Crystal  Space group  System  Theory  Remark  Result
hexagonal ZrPtGa  P-62m  cell and coordinates from the r²SCAN meta-GGA  r2SCAN + Boltzmann transport with a constant mean free path  this method missed its lab check; so anisotropic that a polycrystal's value can lie far from the mean; numerically unsure, as it hardly conducts in one direction  nH(295 K) from the magnitude of the mean Hall coefficient 0.979 ×10²² cm⁻³
cubic Li3Tl  Fm-3m  cell and coordinates from the r²SCAN meta-GGA  r2SCAN + Boltzmann transport with a constant mean free path  this method missed its lab check  nH(295 K) from the magnitude of the mean Hall coefficient 10.1 ×10²² cm⁻³; Hall mobility per nm of mean free path at 295 K 0.600 cm² V⁻¹ s⁻¹
cubic Li2AuIn  F-43m  cell and coordinates from the r²SCAN meta-GGA  LAK + Boltzmann transport with a constant mean free path  the same calculation in r2SCAN missed its lab check  nH(295 K) from the magnitude of the mean Hall coefficient 9.84 ×10²² cm⁻³; Hall mobility per nm of mean free path at 295 K 0.648 cm² V⁻¹ s⁻¹
cubic La3Ga  Pm-3m  cell and coordinates from the r²SCAN meta-GGA  r2SCAN + Boltzmann transport with a constant mean free path  this method missed its lab check; the lattice has imaginary phonons at 295 K in one or more functionals  nH(295 K) from the magnitude of the mean Hall coefficient 4.14 ×10²² cm⁻³; Hall mobility per nm of mean free path at 295 K 1.37 cm² V⁻¹ s⁻¹
SrCa2In2Ge  Cmcm  r2SCAN structure, axes a < b < c  HSE06 + Boltzmann transport with a constant mean free path  the same calculation in r2SCAN missed its lab check; so anisotropic that a polycrystal's value can lie far from the mean  nH(295 K) from the magnitude of the mean Hall coefficient 0.446 ×10²² cm⁻³; Hall mobility per nm of mean free path at 295 K 4.11 cm² V⁻¹ s⁻¹
orthorhombic Sc3Ni4Ge4  Immm  r2SCAN-optimized geometry with lattice parameters a < b < c  r2SCAN + Boltzmann transport with a constant mean free path  this method missed its lab check; the bands' parts of the mean Hall coefficient nearly cancel, so unequal scattering could change even its sign  nH(295 K) from the magnitude of the mean Hall coefficient 6.01 ×10²² cm⁻³; Hall mobility per nm of mean free path at 295 K 0.453 cm² V⁻¹ s⁻¹
Cs  P63/mmc  r2SCAN structure  PBEsol + Boltzmann transport with a constant mean free path  the same calculation in r2SCAN missed its lab check  nH(295 K) from the magnitude of the mean Hall coefficient 1.11 ×10²² cm⁻³; Hall mobility per nm of mean free path at 295 K 1.73 cm² V⁻¹ s⁻¹
tetragonal LaNi2Sn2  I4/mmm  cell and coordinates from the r²SCAN meta-GGA  HSE06 + Boltzmann transport with a constant mean free path  the same calculation in r2SCAN missed its lab check  nH(295 K) from the magnitude of the mean Hall coefficient 5.82 ×10²² cm⁻³; Hall mobility per nm of mean free path at 295 K 0.850 cm² V⁻¹ s⁻¹
orthorhombic Ba3Sn5  Cmcm  structure optimized with r2SCAN, axes chosen so that c > a > b  r2SCAN + spin-orbit coupling + Boltzmann transport with a constant mean free path  the same calculation in r2SCAN missed its lab check  nH(295 K) from the magnitude of the mean Hall coefficient 1.50 ×10²² cm⁻³; Hall mobility per nm of mean free path at 295 K 0.980 cm² V⁻¹ s⁻¹
cubic Mo3Ni2N  P4_132  cell and coordinates from the r²SCAN meta-GGA  HSE06 + Boltzmann transport with a constant mean free path  the same calculation in r2SCAN missed its lab check; may not be converged  nH(295 K) from the magnitude of the mean Hall coefficient 1.47 ×10²² cm⁻³; Hall mobility per nm of mean free path at 295 K 0.997 cm² V⁻¹ s⁻¹
CrB-type VB  -  at the r2SCAN equilibrium geometry, lattice constants ordered c < a < b  PBEsol + Boltzmann transport with a constant mean free path  the same calculation in r2SCAN missed its lab check  nH(295 K) from the magnitude of the mean Hall coefficient 1.14 ×10²² cm⁻³; Hall mobility per nm of mean free path at 295 K 4.25 cm² V⁻¹ s⁻¹
tetragonal HfGeTe  P4/nmm  cell and coordinates from the r²SCAN meta-GGA  HSE06 + Boltzmann transport with a constant mean free path  the same calculation in r2SCAN missed its lab check; so anisotropic that a polycrystal's value can lie far from the mean  nH(295 K) from the magnitude of the mean Hall coefficient 0.696 ×10²² cm⁻³; Hall mobility per nm of mean free path at 295 K 2.94 cm² V⁻¹ s⁻¹
hexagonal SrNi3Ge2  P6_3/mmc  cell and coordinates from the r²SCAN meta-GGA  r2SCAN + Boltzmann transport with a constant mean free path  this method missed its lab check; so anisotropic that a polycrystal's value can lie far from the mean  nH(295 K) from the magnitude of the mean Hall coefficient 1.55 ×10²² cm⁻³; Hall mobility per nm of mean free path at 295 K 3.04 cm² V⁻¹ s⁻¹
AuCu3-type LuPt3  -  cell and coordinates from the r²SCAN meta-GGA  r2SCAN + Boltzmann transport with a constant mean free path  this method missed its lab check  nH(295 K) from the magnitude of the mean Hall coefficient 1.89 ×10²² cm⁻³; Hall mobility per nm of mean free path at 295 K 3.17 cm² V⁻¹ s⁻¹
orthorhombic Hf3Cu4Si4  Immm  r2SCAN-optimized geometry with lattice parameters a < b < c  HSE06 + Boltzmann transport with a constant mean free path  the same calculation in r2SCAN missed its lab check  nH(295 K) from the magnitude of the mean Hall coefficient 2.55 ×10²² cm⁻³; Hall mobility per nm of mean free path at 295 K 1.33 cm² V⁻¹ s⁻¹
monoclinic LaPt2Ge2  P2_1/c  r2SCAN-relaxed structure, b < c < a  r2SCAN + Boltzmann transport with a constant mean free path  this method missed its lab check; the bands' parts of the mean Hall coefficient nearly cancel, so unequal scattering could change even its sign; so anisotropic that a polycrystal's value can lie far from the mean  nH(295 K) from the magnitude of the mean Hall coefficient 7.35 ×10²² cm⁻³; Hall mobility per nm of mean free path at 295 K 0.406 cm² V⁻¹ s⁻¹
Al2Y  Fd-3m  r2SCAN structure  r2SCAN + Boltzmann transport with a constant mean free path  this method missed its lab check  nH(295 K) from the magnitude of the mean Hall coefficient 2.81 ×10²² cm⁻³; Hall mobility per nm of mean free path at 295 K 1.27 cm² V⁻¹ s⁻¹
hexagonal La2RhSi3  P6/mmm  cell and coordinates from the r²SCAN meta-GGA  PBEsol + Boltzmann transport with a constant mean free path  the same calculation in r2SCAN missed its lab check  nH(295 K) from the magnitude of the mean Hall coefficient 0.857 ×10²² cm⁻³; Hall mobility per nm of mean free path at 295 K 2.42 cm² V⁻¹ s⁻¹
ScRuSi  Pnma  r2SCAN structure, axes b < a < c  LAK + Boltzmann transport with a constant mean free path  the same calculation in r2SCAN missed its lab check; so anisotropic that a polycrystal's value can lie far from the mean  nH(295 K) from the magnitude of the mean Hall coefficient 1.57 ×10²² cm⁻³; Hall mobility per nm of mean free path at 295 K 2.90 cm² V⁻¹ s⁻¹
Heusler Au2ZrIn  Fm-3m  cell and coordinates from the r²SCAN meta-GGA  r2SCAN + spin-orbit coupling + Boltzmann transport with a constant mean free path  the same calculation in r2SCAN missed its lab check  nH(295 K) from the magnitude of the mean Hall coefficient 1.37 ×10²² cm⁻³; Hall mobility per nm of mean free path at 295 K 3.11 cm² V⁻¹ s⁻¹
orthorhombic K2Au3  Immm  r2SCAN-optimized geometry with lattice parameters a < b < c  LAK + Boltzmann transport with a constant mean free path  the same calculation in r2SCAN missed its lab check; so anisotropic that a polycrystal's value can lie far from the mean  nH(295 K) from the magnitude of the mean Hall coefficient 1.65 ×10²² cm⁻³; Hall mobility per nm of mean free path at 295 K 1.38 cm² V⁻¹ s⁻¹
Laves phase KBi2  -  cell and coordinates from the r²SCAN meta-GGA  HSE06 + Boltzmann transport with a constant mean free path  the same calculation in r2SCAN missed its lab check; without dispersion, so weakly bound layers or chains may lie too far apart  nH(295 K) from the magnitude of the mean Hall coefficient 9.74 ×10²² cm⁻³; Hall mobility per nm of mean free path at 295 K 0.441 cm² V⁻¹ s⁻¹
rhombohedral Ta2Be17  R-3m  cell and coordinates from the r²SCAN meta-GGA  PBEsol + Boltzmann transport with a constant mean free path  the same calculation in r2SCAN missed its lab check  nH(295 K) from the magnitude of the mean Hall coefficient 2.11 ×10²² cm⁻³; Hall mobility per nm of mean free path at 295 K 1.90 cm² V⁻¹ s⁻¹
rhombohedral CdMo6Se8  R-3  cell and coordinates from the r²SCAN meta-GGA  r2SCAN + Boltzmann transport with a constant mean free path  this method missed its lab check; the bands' parts of the mean Hall coefficient nearly cancel, so unequal scattering could change even its sign  nH(295 K) from the magnitude of the mean Hall coefficient 0.918 ×10²² cm⁻³; Hall mobility per nm of mean free path at 295 K 1.50 cm² V⁻¹ s⁻¹
tetragonal Li2PdH2  I4/mmm  cell and coordinates from the r²SCAN meta-GGA  r2SCAN + spin-orbit coupling + Boltzmann transport with a constant mean free path  the same calculation in r2SCAN missed its lab check; so anisotropic that a polycrystal's value can lie far from the mean  nH(295 K) from the magnitude of the mean Hall coefficient 1.04 ×10²² cm⁻³; Hall mobility per nm of mean free path at 295 K 1.63 cm² V⁻¹ s⁻¹
hexagonal La3HfSb5  P6_3/mcm  cell and coordinates from the r²SCAN meta-GGA  r2SCAN + spin-orbit coupling + Boltzmann transport with a constant mean free path  the same calculation in r2SCAN missed its lab check; without dispersion, so weakly bound layers or chains may lie too far apart; may not be converged; so anisotropic that a polycrystal's value can lie far from the mean  nH(295 K) from the magnitude of the mean Hall coefficient 0.381 ×10²² cm⁻³; Hall mobility per nm of mean free path at 295 K 3.77 cm² V⁻¹ s⁻¹
NiAs-type NiBi  P6_3/mmc  cell and coordinates from the r²SCAN meta-GGA  r2SCAN + Boltzmann transport with a constant mean free path  this method missed its lab check  nH(295 K) from the magnitude of the mean Hall coefficient 7.41 ×10²² cm⁻³; Hall mobility per nm of mean free path at 295 K 0.931 cm² V⁻¹ s⁻¹
tetragonal SrCu2Sb2  P4/nmm  cell and coordinates from the r²SCAN meta-GGA  r2SCAN + spin-orbit coupling + Boltzmann transport with a constant mean free path  the same calculation in r2SCAN missed its lab check; so anisotropic that a polycrystal's value can lie far from the mean  nH(295 K) from the magnitude of the mean Hall coefficient 1.06 ×10²² cm⁻³; Hall mobility per nm of mean free path at 295 K 2.92 cm² V⁻¹ s⁻¹
monoclinic Rh3Te4  C2/m  r2SCAN-relaxed structure, b < c < a  PBEsol + Boltzmann transport with a constant mean free path  the same calculation in r2SCAN missed its lab check  nH(295 K) from the magnitude of the mean Hall coefficient 1.62 ×10²² cm⁻³; Hall mobility per nm of mean free path at 295 K 1.86 cm² V⁻¹ s⁻¹
orthorhombic LuPdGa  Pnma  structure optimized with r2SCAN, axes chosen so that c > a > b  HSE06 + Boltzmann transport with a constant mean free path  the same calculation in r2SCAN missed its lab check; may not be converged; so anisotropic that a polycrystal's value can lie far from the mean  nH(295 K) from the magnitude of the mean Hall coefficient 15.9 ×10²² cm⁻³; Hall mobility per nm of mean free path at 295 K 0.278 cm² V⁻¹ s⁻¹
tetragonal LaRhAs  I4_1md  cell and coordinates from the r²SCAN meta-GGA  LAK + Boltzmann transport with a constant mean free path  the same calculation in r2SCAN missed its lab check  nH(295 K) from the magnitude of the mean Hall coefficient 1.98 ×10²² cm⁻³; Hall mobility per nm of mean free path at 295 K 1.44 cm² V⁻¹ s⁻¹
Rb2Zn5Sb4  Cmcm  r2SCAN structure, axes b < a < c  r2SCAN + Boltzmann transport with a constant mean free path  this method missed its lab check; without dispersion, so weakly bound layers or chains may lie too far apart; its Fermi surface is small, so slight doping could change this greatly; it has a gap, or nearly one, in some functional, so may be no metal; the bands' parts of the mean Hall coefficient nearly cancel, so unequal scattering could change even its sign; so anisotropic that a polycrystal's value can lie far from the mean  nH(295 K) from the magnitude of the mean Hall coefficient 0.0340 ×10²² cm⁻³; Hall mobility per nm of mean free path at 295 K 3.08 cm² V⁻¹ s⁻¹